DFT results

[rVV10] Cl6 Na2 Re1 (R-3) (remark: not the ground state): hole eff. mass (directional harmonic avg.) = 1.838 m_0, polycrystalline shear modulus in the Voigt-Reuss-Hill approximation = 6.24 GPa, aggregate Young's modulus Y (VRH) = 16.89 GPa, elastic constant C11 = 27.07 GPa, elastic constant C12 = 16.18 GPa, elastic constant C13 = 14.53 GPa
[GFN1-xTB (tight binding)] Mo1 S1 Se1, 2D sheet, in-plane uniaxial ε = +1.5%, ⊥ shortest lattice translation: hole eff. mass (directional harmonic avg.) = 1.380 m_0, E(ε) − E(0) = 1.654 meV atom⁻¹, σ2D (uniaxial, tensile positive) = 1.086 N/m
[DFT (PBEsol)] Sc2InGaO6 (R3), -0.75% biaxial strain in the (0001) plane (remark: doubtful): hole eff. mass (directional harmonic avg.) = 1.944 m_0
[r2SCAN+rVV10] YAlO3 (R32) (remark: doubtful): hole eff. mass (directional harmonic avg.) = 1.692 m_0
[DFT (PBE)] RbScHf2O6 (Amm2), at 2.5 GPa: hole eff. mass (directional harmonic avg.) = 1.819 m_0
[AM05] Au2 O3 (Fdd2), ε_[001] = +1.6%, uniaxial: hole eff. mass (directional harmonic avg.) = 2.254 m_0, E(ε) − E(0) = 0.450 meV atom⁻¹, axial stress under uniaxial loading (tensile positive) = 0.710 GPa
[DFT (r2SCAN)] CsSnClIBr (P4/mmm), +2.4% uniaxial strain along [100], other dimensions held: hole eff. mass (directional harmonic avg.) = 0.059 m_0, axial stress under uniaxial loading (tensile positive) = 0.987 GPa
[DFT (PBEsol)] Al2 As1 Ga2 P3 (Pm): hole eff. mass (directional harmonic avg.) = 0.297 m_0
[DFT-LDA] Pt1 S4 Zr1 (P2/m): hole eff. mass (directional harmonic avg.) = 0.510 m_0
[DFT (PBE)] Cu1 La1 O1 S1 (P4/nmm): hole eff. mass (directional harmonic avg.) = 0.815 m_0
[DFT (r2SCAN)] Al1 Bi2 Fe1 O6 (R3) (remark: not the ground state; doubtful): hole eff. mass (directional harmonic avg.) = 4.227 m_0
[PBE+D3(BJ)] O6 Sn5 Zn1 (P4mm): hole eff. mass (directional harmonic avg.) = 1.257 m_0
[DFT-LDA] hexagonal CdSe: hole eff. mass (directional harmonic avg.) = 0.131 m_0; vs measured: hole mass = 0.6 m_e
[DFT (PBE)] Al1 Cu2 Ga1 Te4 (I-4): hole eff. mass (directional harmonic avg.) = 0.157 m_0
[DFT-LDA] Ge1 Si2 (Cm), uniaxially strained by +1.5% along [001], zero transverse strain: hole eff. mass (directional harmonic avg.) = 0.163 m_0
[DFT (PBEsol)] F4 Hg1 Rb2 (I4/mmm): hole eff. mass (directional harmonic avg.) = 0.832 m_0
[DFT (PBEsol)] Ga4P3As (Cm), +3% uniaxial strain along [010], other dimensions held: hole eff. mass (directional harmonic avg.) = 0.163 m_0
[DFT (r2SCAN)] Cd1 Hg1 S5 Zn3 (R3m), -1.6% (0001) biaxial strain: hole eff. mass (directional harmonic avg.) = 0.445 m_0, E(ε) − E(0) = 4.395 meV atom⁻¹, average in-plane normal stress (+ tensile, − compressive) = -1.954 GPa
[DFT (PBEsol)] As2 Br3 Ca6 Cl3 (Pmmm): hole eff. mass (directional harmonic avg.) = 0.364 m_0
[rev-vdW-DF2] Bi1 Ge1 Sb3 Te7 (P3m1), -1.5% (0001) biaxial strain (remark: doubtful: the gap is so narrow that the bands may be inverted): hole eff. mass (directional harmonic avg.) = 0.044 m_0
[r2SCAN+rVV10] Pb1 S2 Se4 Zn5 (Cm): hole eff. mass (directional harmonic avg.) = 0.595 m_0
[MS2] ZrGeSi2O8 (C2/m), at 6 GPa: hole eff. mass (directional harmonic avg.) = 1.477 m_0
[DFT (PBE)] monoclinic ZrO2 (P21/c), +1.5% (001) biaxial strain (remark: doubtful): hole eff. mass (directional harmonic avg.) = 2.362 m_0
[DFT (PBEsol)] Mg1 O8 Sn6 Zn1, 2D sheet, +4% in-plane biaxial strain (remark: doubtful): hole eff. mass (directional harmonic avg.) = 4.548 m_0